chalcopyrite AgAlS2 [I-42d]; optB86b-vdW; lattice constant a 5.714 Å; lattice constant c 10.373 Å [measured: a = 5.7, c = 10.26 Å (chalcopyrite, 298 K)]